Crystal  Space group  Case  Theory  Change of the net moment by a vacancy [μB]
Cs2Ag3Cu3Ge8Si6S24  R3  neutral Ge vacancy  r2SCAN+rVV10  2